DFT results

fluorine ad-atom on a free-standing GaSe sheet one layer thick by rev-vdW-DF2 (remark: the same atoms are lower as another defect; its spin or shape changed in this method; such values missed their lab check) -> (0/-) charge transition level above the VBM 1.03 eV, (0/-) charge transition level below the CBM 0.83 eV, ε(0/-1) vs. vacuum -4.99 eV
GaSb (F-43m, No. 216), tin on an antimony site at an antiphase domain boundary lying on (110), charge q = -1, vs. the same site in the bulk crystal by HSE06 on r2SCAN geometries (VASP) (remark: not checked against measurements) -> relative energy of the site adjacent to 3 Ga and 1 Sb atoms at a distance of 1.2 Å from the middle of the fault -0.228 eV, E<sub>seg</sub> (3.2 Å from the fault midplane, coordinated by 4 Ga) 0.023 eV
Cl at the Σ9 symmetric tilt GB in bcc Mo with boundary plane (221) and tilt axis [1-10], Mo-site substitution, solute areal density 3.36 nm⁻² by LAK + Landauer transport (remark: the same calculation in r2SCAN missed its lab check on pure metals' clean boundaries; may not be converged) -> change in specific resistance relative to the clean grain boundary 0.537 fΩ m², area-normalized resistance 1.48 fΩ m², mean probability of electron backscattering at the interface 63.0 %, conductance per area from the Landauer formula 0.4254 ×10¹⁵ S/m²
AlN(10-10), with one OH on each top Al and one H on each top N, after adsorbing 6.5 HF per nm², cell area 0.93 nm² by r2SCAN+rVV10 (remark: a rebuilt layer, which a real surface needn't reach; the starting surface has a lower form) -> ⟨q<sub>Bader</sub>⟩, added H, CN_N = 1 0.37 e, mean H-N bond length for added hydrogen bonded to 1 N 1.017 Å
Si<sub>28</sub>B<sub>6</sub>P<sub>4</sub>O<sub>75</sub> glass (a borophosphosilicate with Si, B and P in the atomic proportions 14:3:2), reaction P-O + NH3 → P-NH2 + H-O of one molecule with one P-O bond, post-reaction structure for one representative 1.56 Å bond, target P linked to 4 O, leaving-group O linked to 1 P and 1 Si at 151° to that bond by r2SCAN+rVV10 (remark: the glass is a bond-switching model) -> Bader charge on P at the site of attack 3.71 e, Bader charge of the leaving oxygen -1.51 e, AIM charge on the nitrogen atom from the reactant molecule -1.64 e, transferred-H Bader charge 0.70 e
a single Ru adatom on Cu(100) with Ta in a quarter of its top layer by r2SCAN+rVV10 (remark: the adatom is metastable, as it's lower once it enters or rearranges the surface; the adatom is partly embedded, or the surface buckles under it; probably depends on the cell's size; the added element's arrangement is assumed) -> energy change upon incorporation by exchange with a surface atom -0.571 eV
isolated neutral Mg–Se diatomic system, lowest state found, E(AB) − E(A) − E(B) by scalar-relativistic r2SCAN (remark: not checked against measurements) -> V(r = 1.8 Å) 0.358 eV, V(r = 2 Å) -1.541 eV, V(r = 2.2 Å) -2.092 eV
Si, Zn<sub>Si</sub>–Cu<sub>i</sub> center, charge 0, spin 1/2, about Cs symmetry, nucleus: Si with 3 Si at 2.34 to 2.36 Å, 1 Zn at 2.42 Å and 1 Cu at 2.64 Å, 3.93 Å from the atom with the most spin by PBEsol on HSE06 geometries -> spin density integrated over the atom's Voronoi cell 0.007 electrons
the gas-phase dissociative ionization e⁻ + InMe2(OiPr) → InMe2⁺ + OiPr + 2 e⁻ by B2GP-PLYP-D3(BJ)//ωB97X-D3(BJ) (remark: not checked against measurements) -> minimum energy thermochemically required for the reaction at 0 K 9.30 eV
otherwise uncovered (11-20) surface of GaN, reaction CH3* + H* → CH4(g) (recombinative desorption) at two bonded surface atoms (Ga-CH3 and N-H), surface supercell of 1.14 nm² by r2SCAN+rVV10 (remark: not checked against measurements) -> energy change of reaction, final state = separated products 0.92 eV, E<sub>rxn</sub>, adsorbed final state, no desorption 0.67 eV, energy needed to release the adsorbed product into the gas phase 0.25 eV
the reaction Ni(tmeda)Cl2* → Ni(CH3N(CH3)CH2CHN(CH3)CH3)Cl2* + H* on Al/Ni-terminated NiAl(110) precovered with 12.2 Al per nm², 1.64 nm² cell, tmeda: tetramethylethylenediamine by harmonic transition-state theory on RPBE//rev-vdW-DF2 (remark: an adsorbed state may be short-lived; it may split as it lands; the surface itself rearranges; only an estimate, as no saddle converged; may be too fast, as any rise to the separated fragments isn't counted; may be bound too weakly, as this method favours another spin) -> decadic logarithm of the forward rate coefficient in s⁻¹ at 200 °C 3.1, decadic logarithm of the forward rate coefficient in s⁻¹ at 300 °C 5.0, decadic logarithm of the forward rate coefficient in s⁻¹ at 400 °C 6.3
RuAl (Pm-3m, No. 221), free-standing (110) nanofilm (thickness 1.48 nm), thickness 7 ML, temperature 300 K, current direction [1-10] by PBEsol on rescaled r2SCAN geometries (remark: not checked against measurements; functionals differ widely on its moments) -> width-normalized ballistic conductance at ΔE<sub>F</sub> = -0.2 eV 19.2 G₀/nm, width-normalized ballistic conductance at ΔE<sub>F</sub> = -0.1 eV 18.0 G₀/nm, width-normalized ballistic conductance at ΔE<sub>F</sub> = +0.1 eV 15.9 G₀/nm, width-normalized ballistic conductance at ΔE<sub>F</sub> = +0.2 eV 14.3 G₀/nm
the aqueous cleavage of the Ge-Ge bond of GeH2(GeH3)-GeH3 (a cluster model of germanium) by H3PO4, 3 further explicit waters, etchant at 1 mol/L, an alternative to the lowest path found, direct path with no adduct by r2SCAN-D4/SMD//B3LYP-D4 (remark: this method missed its lab check; ωB97M-V's barriers for Ge and SiGe are far above those from measured etch rates) -> Gibbs free energy of activation ΔG‡ at 25 °C for the greatest climb from the reactants or any previously reached minimum 164.4 kJ mol⁻¹
gaseous NiHCl by ωB97M-V//PBE0-D3(BJ) (remark: the program warned about an electronic state) -> ground-state multiplicity 3
PtGe<sub>2</sub> (Pnnm, No. 58), at the r2SCAN equilibrium geometry, lattice constants ordered c < a < b by LAK + Boltzmann transport with a constant relaxation time (remark: the same calculation in r2SCAN missed its lab check on Hall coefficients for a constant mean free path) -> ordinary low-field Hall coefficient R<sub>H</sub> for B ∥ a at 295 K (negative for electrons) 6.88 ×10⁻¹⁰ m³/C, ordinary R<sub>H</sub> at 295 K (H ∥ b, low-field limit, negative if electron-like) 3.58 ×10⁻¹⁰ m³/C, low-field ordinary Hall coeff. (295 K, B ∥ c, n-type negative) 4.94 ×10⁻¹⁰ m³/C, ordinary R<sub>H</sub> at 295 K (low-field limit, directional average, negative if electron-like) 5.13 ×10⁻¹⁰ m³/C
SiCl<sub>4</sub> adsorbed on the bare W<sub>2</sub>N(001) surface (tetragonal, β-Mo<sub>2</sub>N structure), coverage 0.68 per nm², reacted: split into Si (on W) and 4 × Cl (on W), 4 Si-Cl bonds opened by r2SCAN+rVV10 (remark: this method missed its lab check; the surface is metastable, as it has a lower form; other products may be lower) -> reactive chemisorption energy, gas-phase reference (negative = exothermic) -6.57 eV